DFT results

## Pd (space group No. 166)
DFT (r2SCAN) results
density of electronic states at ε_F: 1.28 per eV per atom

## Ca3Al4Si2 (space group No. 12)
DFT (r2SCAN) results
density of electronic states at ε_F: 0.31 per eV per atom